Q: What does HSE06 (partly with r2SCAN force constants) + T-matrix and Boltzmann transport give for interstitial Au (Auᵢ) in diamond-cubic Ge (charge state +1, free-carrier scattering neglected, defect concentration 1 × 10²⁰ cm⁻³) (remark: the same calculation in r2SCAN missed its lab check on dopants that give free carriers; rough, as an atom is too loosely held to be harmonic)?
A: The mean defect scattering rate of 0.5 THz phonons is 0.15 ns⁻¹, the mean defect scattering rate of 1 THz phonons is 5.0 ns⁻¹, the mean defect scattering rate of 1.5 THz phonons is 190 ns⁻¹, the mean defect scattering rate of 2 THz phonons is 98 ns⁻¹, the mean defect scattering rate of 3 THz phonons is 72 ns⁻¹ and the mean defect scattering rate of 4 THz phonons is 65 ns⁻¹.

Task: estimate the PBEsol ΔSCF on r2SCAN geometries result for a Hf atom (bonded to 7 O at 2.07 to 2.38 Å and 1 F at 2.61 Å; bonded to the added F; 3.4 Å into the amorphous HfO2 from the electrode's outer plane) at F on O's site (1.9 Å into the amorphous HfO2 from the electrode's outer plane) in a stack of metal-insulator-metal stack (amorphous HfO₂, TiN(001) electrodes, O excess of 5.2 atoms/nm²) (remark: atoms' shifts narrowly missed their lab check; one small model of the interface; the stack has a lower, rebuilt form; the frozen core made Hf's shifts 21% too large in test molecules).
Answer: change in the same atom's Hf 4f binding energy on introducing the defect 0.08 eV, initial-state part of the defect-induced Hf 4f BE shift (same atom, with vs. without the defect) 0.12 eV and core-hole screening contribution to the Hf 4f shift with respect to the same atom in the absence of the defect -0.04 eV

Q: What does transition-state theory on optB88-vdW//r2SCAN+rVV10 give for MoCl5 adsorbed on wurtzite CoO(0001) with 5.7 bridging OH per nm² (a model of native cobalt oxide) (simulation cell cross-section 1.40 nm²) (remark: not checked against measurements; includes a rearrangement of the surface; this method nearly closes the oxide's gap)?
A: The Arrhenius desorption activation energy of the intact molecule at 250 °C is 4.18 eV, the base-10 logarithm of the rate constant for desorption of the intact molecule in s⁻¹ at 150 °C is -32.3, the base-10 logarithm of the rate constant for desorption of the intact molecule in s⁻¹ at 250 °C is -22.8, the base-10 logarithm of the rate constant for desorption of the intact molecule in s⁻¹ at 350 °C is -16.3 and the base-10 logarithm of the rate constant for desorption of the intact molecule in s⁻¹ at 450 °C is -11.7.

Task: estimate the r2SCAN on HSE06 geometries result for Al on Zn's site next to a vacancy of Zn in wurtzite ZnO (P63mc) (charge 0, spin 1/2, about C1 symmetry, nucleus: Al with 4 O at 1.73 to 1.80 Å, part of the defect, 5.26 Å from the atom with the most spin) (remark: the isotropic part lacks core polarization).
Answer: isotropic ²⁷Al HFCC -0.31 MHz and axial part b of the aluminum-27 hyperfine interaction (A∥ = A_iso + 2b) 0.10 MHz

Q: What does HSE06 give for Co on Ga's site in InGaZnO4 (P2/m) (Ga and Zn ordered in rows, charge 0, spin 2, about Cs symmetry, nucleus: Co with 5 O at 1.87 to 2.16 Å, part of the defect and with the most spin) (remark: transition-metal guests' couplings missed their lab check; the orbital term is left out, and may be large)?
A: The isotropic HFC a_iso for cobalt-59 is -159 MHz and the ⁵⁹Co anisotropic HFCC T (A∥ = a_iso + 2T) is 43.9 MHz.

Q: What does PBEsol ΔSCF on HSE06 geometries give for a Hf atom (bonded to 7 O at 2.09 to 2.34 Å; 4.9 Å into the amorphous HfO2 from the SiO2/HfO2 interface nearest the channel's upper face) in a stack of Si(001) channel with Al-doped HfO₂/SiO₂ as gate dielectric (remark: atoms' shifts narrowly missed their lab check; one small model of the interface; a final state kept from drawing electrons into an empty level; the frozen core made Hf's shifts 21% too large in test molecules)?
A: The ΔEB(Hf 4f) referenced to the average line position inside the a-HfO₂ layer is 0.07 eV, the initial-state Hf 4f core-level shift with respect to the average line position inside the a-HfO₂ is 0.09 eV and the Hf 4f binding-energy shift due to final-state effects (reference: average line inside the amorphous HfO₂ film) is -0.02 eV.

Task: estimate the PBEsol result for W at the Σ3 (111)[1-10] STGB of Mo (bcc) (solute concentration per unit boundary area: 1.45 nm⁻²) (remark: the same calculation in r2SCAN missed its lab check; the solute's site lies off the boundary plane).
Answer: min. E_seg, E(most stable segregation site) − E(most stable site in bulk Mo) 0.00 eV

Task: estimate the r²SCAN result for an O atom (bonded to 2 Ga and 2 Zn at 1.90 to 2.06 Å) in non-crystalline In–Ga–Zn oxide with [In]:[Ga]:[Zn] = 1:3:2 (pristine structure from quench run 1) (remark: such values missed their lab check; a learned potential made the glass).
Answer: nuclear quadrupole coupling constant C_Q of ¹⁷O 3.37 MHz and asymmetry ηQ of the quadrupole coupling tensor 0.52

Task: estimate the HSE06-D3(BJ)//r2SCAN+rVV10 result for the etch step (*Si)2(*SiBr)SiBr + H2O(g) → (*Si)2SiBr(OH) + *SiHBr (H2O breaking the Si-Si dimer bond) on Si(100)-(2×1), with one Br on each dimer atom (1.18 nm² cell) (remark: not checked against measurements).
Answer: adsorption energy ΔE_ads of the unreacted species (more negative = more strongly bound) -0.17 eV and relative energy of the product (separated reactants = 0) 0.22 eV

Q: What does PBE0-D3(BJ)/SMD//B3LYP-D4 give for GeF₃–SnH₃ + H2O (aqueous Ge–Sn cleavage, GeSn cluster model) (3 additional explicit water molecules, pure water, associative mechanism) (remark: this method missed its lab check)?
A: The G(reactant complex) − G(separated reactants) at 25 °C is 22.4 kJ mol⁻¹, the Gibbs energy change from the separated reactants to the first intermediate (adduct) at 25 °C is 44.1 kJ mol⁻¹, the ΔG(TS2, Ge–Sn cleavage + 2 H transfers) vs. separated reactants at 25 °C is 162.8 kJ mol⁻¹, the G(INT2) − G(separated reactants) at 25 °C (bond broken, new group on the center) is 152.0 kJ mol⁻¹, the relative Gibbs energy of the third transition state (hydrogen transfer, 25 °C, separated reactants = 0) is 162.1 kJ mol⁻¹ and the Gibbs free energy of the product complex relative to the separated reactants at 25 °C is 47.6 kJ mol⁻¹.

Q: What does HSE06 (relaxed in HSE06) give for interstitial O in amorphous In-Zn-O with an In/Zn atomic ratio of 1/5 (at a site where it rests at charge 0 as a peroxide ion, with O bonded to Zn at 1.96 Å, Zn at 2.01 Å, Zn at 2.17 Å, and O bonded to Zn at 2.05 Å, In at 2.20 Å) (remark: a learned potential made the glass; not checked against measurements, and a related check on crystals missed; the RPA puts such levels lower in energy; one site in one model)?
A: The transition level ε(0/2-) measured down from the CBM is 0.61 eV.

Q: What does r²SCAN give for an O atom (bonded to 1 In, 1 Ga and 1 Zn; 3.54 Å from the defect) at interstitial H (charge +1; as a hydroxyl; nearest metals Zn at 2.5 Å, Zn at 2.5 Å, Zn at 2.5 Å, Ga at 3.2 Å and Ga at 3.2 Å) in non-crystalline In–Ga–Zn oxide with [In]:[Ga]:[Zn] = 1:2:1 (remark: such values missed their lab check; a learned potential made the glass)?
A: The nuclear quadrupole coupling constant C_Q of ¹⁷O is 5.07 MHz and the asymmetry ηQ of the quadrupole coupling tensor is 0.28.

Task: estimate the r2SCAN+rVV10 result for F2 adsorbed on 4H-SiC(0001), with one OH on each top Si atom (coverage 1.02 per nm², intact) (remark: not checked against measurements; an idealized termination; at best metastable, as a reacted form is lower in r2SCAN+rVV10).
Answer: energy of adsorption, negative when adsorption is favorable -0.18 eV

Q: What does ωB97X-D3(BJ) give for gaseous RuH(SiH3)(CH3)Cp(CO)?
A: The molecular dipole moment is 3.50 D.

Q: What does PBEsol give for the Cu adatom on pseudomorphic 2 ML Rh/Ru(0001) (remark: the same calculation in r2SCAN+rVV10 missed its lab check on metal adatoms; the added element's arrangement is assumed)?
A: The adatom binding energy relative to the free atom (negative = bound) is -3.480 eV.

Task: estimate the ωB97X-D3(BJ) result for the post-reactive complex for SiCl₃(CH₂CH₂CH₃) + Si(CH₃)(OSiH₃)₃ → SiCl₂(CH₃)(CH₂CH₂CH₃) + SiCl(OSiH₃)₃ (gas phase) (singlet; second reactant: a molecular model of a methyl; surface modeled: a low-k organosilicate).
Answer: entropy relative to the separated reactants at 298 K and 1 bar -176.9 J/(mol K) and net Hirshfeld charge on the first reactant moiety 0.02 e

Task: estimate the r2SCAN-D4//ωB97X-D3(BJ) result for the gas-phase dissociative ionization e⁻ + WPhCl5 → WCl5⁺ + Ph + 2 e⁻ (remark: not checked against measurements).
Answer: 0 K thermochemical threshold energy 9.85 eV

Q: What does PBEsol on r2SCAN+rVV10 geometries give for a shorted thin-film capacitor of wurtzite-structured Al₀.₆₇Sc₀.₃₃N(0001) with Ti-terminated TiN(111) as top and bottom electrodes (8 cation planes thick, ordered alloy with zigzag chains of the rarer cation, rock-salt TiN strained to fit the film, abrupt single-domain model, with 2/3 N added for each outermost cation at its top interface, polarized toward the top interface) (remark: the same calculation in HSE06 missed its lab check; the electrode is strained by up to 5.6%)?
A: The electron barrier height for polarization directed away from the interface is 0.45 eV, the conduction-band offset from the electrode Fermi level (P toward the interface) is 1.47 eV, the p-type SBH (polarization away from the interface) is 2.40 eV and the hole Schottky barrier height with polarization pointing toward the interface is 1.38 eV.

Task: estimate the ωB97M-V//ωB97X-D3(BJ) result for gaseous InMe(nPr) (name: methyl(propyl)indium).
Answer: r.m.s. radius of the attached electron's orbital in the geometry-optimised anion 2.3 angstrom

Task: estimate the ωB97X-D3(BJ) result for the gas-phase oxidative-addition TS for Ru(CO)₃ + CH₄ → RuH(CH₃)(CO)₃ (singlet-state reaction).
Answer: length of the breaking C–H bond 1.57 angstrom, Mayer bond index of the breaking C···H bond 0.33, length of the developing ruthenium–carbon bond 2.17 angstrom, Mayer bond order of the forming Ru-C bond 0.59, length of the developing ruthenium–hydrogen bond 1.59 angstrom and Mayer bond order of the forming Ru-H bond 0.67

Q: What does rev-vdW-DF2//r2SCAN+rVV10 give for an inhibitor layer of butylphosphonic acid (bound by BuPO3H2 + OH* → PC4H10O3* + H2O) on amorphous Ta₂O₅ film surface with an areal OH density of 4.7/nm² (simulation cell cross-section 1.27 nm²) (remark: r2SCAN+rVV10 missed its lab check on layers' densities and losses; one patch of a glass that a learned potential made; sensitive to the site; the slab has a lower form)?
A: The saturated surface coverage, with filling stopped when sites run out or the energy gain per further molecule is more than 1.2 eV below that of the first is 4.7 molecules per nm².

Task: estimate the r2SCAN+rVV10 result for the reaction Mo(C6H6)2 → Mo(C6H6)* + C6H6 on amorphous HfO₂ film surface with an areal OH density of 6.7/nm² (simulation cell cross-section 1.19 nm²) (remark: this method missed its lab check on barriers; a lower path may exist; a structure isn't fully relaxed; one patch of a glass that a learned potential made; the saddle covers only part of the step; the saddle may be that of another motion).
Answer: transition-state energy relative to the separated reactants 0.50 eV

Q: What does PBE0-D3(BJ)//ωB97X-D3(BJ) give for the gas-phase protolysis RhF6 + N2H4 → Rh(NH2NH)F5 + HF (remark: the same calculation in ωB97M-V missed its lab check on transition metals' reaction enthalpies; a species has a lower, rearranged form; a species is a high-lying quartet, not what would really form)?
A: The ΔHr(T = 298 K) is -289.1 kJ mol⁻¹.

Q: What does DD-RSH-CAM give for Mo on Al's site in ScAl7N8 (Cm) (an ordered alloy, on the 2a site with 4 N neighbours at a mean 1.91 Å) (remark: less sure for a partly filled d or f shell)?
A: The transition level ε(3+/2+) measured from the VBM is 1.48 eV, the transition level ε(3+/2+) measured down from the CBM is 4.54 eV, the transition level ε(2+/1+) measured from the VBM is 2.19 eV, the transition level ε(2+/1+) measured down from the CBM is 3.83 eV, the transition level ε(1+/0) measured from the VBM is 3.95 eV and the transition level ε(1+/0) measured down from the CBM is 2.06 eV.